First-principles data

| crystal | symmetry | case | functional | remark | surface energy per unit area [J/m^2] |
|---|---|---|---|---|---|
| orthorhombic Au$_{2}$AgSn(001) surface | Cmcm | 9.8 Å thin film | r2SCAN | doubtful: it includes the strain energy of another functional's geometry | 0.53 |
| cubic TlAs(110) surface | F$\bar{4}$3m | 13.5 Å thin film | r2SCAN | doubtful: it includes the strain energy of another functional's geometry | 0.37 |